According to HSE06, CsZn4BiAs2 in P4/mmm (external pressure of 1 GPa) (remark: doubtful) has a calculated lowest direct band-gap energy E_dir of 0.213 eV. According to r2SCAN+rVV10, As4Te4SeS in P2/m has a hole effective mass (harmonic mean over directions) of 0.292 m_e.